Computed values

compound; space group; theory; result
monoclinic ordered LaNiGa0.5Al0.5; Pm; r2SCAN; "mean Bader charge on lanthanum atoms 1.23 e; mean Bader charge on nickel atoms -1.24 e; mean Bader charge on gallium atoms -0.55 e; mean Bader charge on aluminum atoms 0.56 e"
monoclinic ordered AuIn0.75Ga0.25; P2/c; r2SCAN; "mean Bader charge on gold atoms -0.73 e; mean Bader charge on indium atoms 0.75 e; mean Bader charge on gallium atoms 0.65 e"
tetragonal Ge2 Sc1 Zr2; P4/mbm; r2SCAN; "mean Bader charge on scandium atoms 1.35 e; mean Bader charge on zirconium atoms 1.10 e; mean Bader charge on germanium atoms -1.78 e"
tetragonal Co5 Ga4 W1; P4/mmm; r2SCAN; "mean Bader charge on tungsten atoms 0.43 e; mean Bader charge on cobalt atoms -0.33 e; mean Bader charge on gallium atoms 0.30 e"
tetragonal Au1 Mn1 Pd1 Zn1; I-4m2; r2SCAN; "mean Bader charge on manganese atoms 0.96 e; mean Bader charge on palladium atoms -0.57 e; mean Bader charge on gold atoms -0.88 e; mean Bader charge on zinc atoms 0.49 e"
tetragonal Ir2 Th1 Zn2; P4/mmm; r2SCAN; "mean Bader charge on thorium atoms 1.96 e; mean Bader charge on iridium atoms -1.28 e; mean Bader charge on zinc atoms 0.30 e"
monoclinic Al2 Ca2 Ga1; C2/m; r2SCAN; "mean Bader charge on calcium atoms 1.32 e; mean Bader charge on gallium atoms -1.79 e; mean Bader charge on aluminum atoms -0.42 e"
cubic Ag1 Cu4 Dy1; F-43m; r2SCAN; "mean Bader charge on dysprosium atoms 1.56 e; mean Bader charge on copper atoms -0.29 e; mean Bader charge on silver atoms -0.40 e"
orthorhombic Cu5 In2 Sr1; Immm; r2SCAN; "mean Bader charge on strontium atoms 1.36 e; mean Bader charge on copper atoms -0.30 e; mean Bader charge on indium atoms 0.08 e"
orthorhombic Cu1 Rh1 Zr1; Imm2; r2SCAN; "mean Bader charge on zirconium atoms 1.59 e; mean Bader charge on rhodium atoms -1.15 e; mean Bader charge on copper atoms -0.44 e"
Dy3Tl5; Cmcm; r2SCAN; "mean Bader charge on dysprosium atoms 1.47 e; mean Bader charge on thallium atoms -0.88 e"
orthorhombic Au1 Cu5 Sc6; Cmmm; r2SCAN; "mean Bader charge on scandium atoms 1.52 e; mean Bader charge on copper atoms -1.42 e; mean Bader charge on gold atoms -2.02 e"
triclinic Ca2 Mo1 O6 Zr1; P-1; r2SCAN+U; "mean Bader charge on calcium atoms 1.61 e; mean Bader charge on zirconium atoms 2.63 e; mean Bader charge on molybdenum atoms 2.36 e; mean Bader charge on oxygen atoms -1.37 e"
monoclinic Se1 Ta1 Te1; P21/m; r2SCAN+rVV10; "mean Bader charge on tantalum atoms 1.51 e; mean Bader charge on tellurium atoms -0.62 e; mean Bader charge on selenium atoms -0.88 e"
β-mercury tetraborate; -; r2SCAN; "mean Bader charge on mercury atoms 1.25 e; mean Bader charge on boron atoms 2.44 e; mean Bader charge on oxygen atoms -1.57 e"
rhombohedral Mn2 Ni1 O6 Tl2; R-3; r2SCAN+U+rVV10; "mean Bader charge on thallium atoms 0.73 e; mean Bader charge on nickel atoms 1.25 e; mean Bader charge on manganese atoms 1.99 e; mean Bader charge on oxygen atoms -1.12 e"
monoclinic Ag1 O10 P2 V2; P21/c; r2SCAN+U; "mean Bader charge on silver atoms 0.83 e; mean Bader charge on vanadium atoms 2.29 e; mean Bader charge on phosphorus atoms 3.89 e; mean Bader charge on oxygen atoms -1.32 e"
monoclinic C10H10N4O4S2; P21/c; r2SCAN+rVV10; "mean Bader charge on carbon atoms 0.60 e; mean Bader charge on hydrogen atoms 0.38 e; mean Bader charge on oxygen atoms -1.28 e; mean Bader charge on nitrogen atoms -1.35 e; mean Bader charge on sulfur atoms 0.37 e"
Li5CuS3; C2/c; r2SCAN; "mean Bader charge on lithium atoms 0.88 e; mean Bader charge on copper atoms 0.40 e; mean Bader charge on sulfur atoms -1.59 e"
rhombohedral Cu1 Ga1 Sc4 Zn2; R-3m; r2SCAN; "mean Bader charge on scandium atoms 1.46 e; mean Bader charge on copper atoms -1.60 e; mean Bader charge on zinc atoms -1.31 e; mean Bader charge on gallium atoms -1.61 e"
(NH4)2CrO4; C2/m; r2SCAN+rVV10; "mean Bader charge on nitrogen atoms -1.20 e; mean Bader charge on hydrogen atoms 0.51 e; mean Bader charge on chromium atoms 2.18 e; mean Bader charge on oxygen atoms -0.96 e"
monoclinic Cu3 Ni2 Pt2; C2/m; r2SCAN; "mean Bader charge on nickel atoms 0.27 e; mean Bader charge on platinum atoms -0.63 e; mean Bader charge on copper atoms 0.24 e"
monoclinic As2 La6 Pt1 Se3; C2/m; r2SCAN+rVV10; "mean Bader charge on lanthanum atoms 1.61 e; mean Bader charge on platinum atoms -1.87 e; mean Bader charge on arsenic atoms -1.77 e; mean Bader charge on selenium atoms -1.42 e"
orthorhombic Au2 Ca3 Ge1; Cmmm; r2SCAN; "mean Bader charge on calcium atoms 1.38 e; mean Bader charge on gold atoms -1.34 e; mean Bader charge on germanium atoms -1.44 e"